Computed values

With r2SCAN, we obtain for the O_P-O_P complex in zinc-blende indium phosphide (charge 0) (remark: such values missed their lab check, which had only other elements; one k-point can split like atoms by about 0.3 eV) an initial-state P 2p binding-energy shift from the perfect crystal (mean over 2 atoms 6.3 Å from the defect's centre) of -0.03 eV.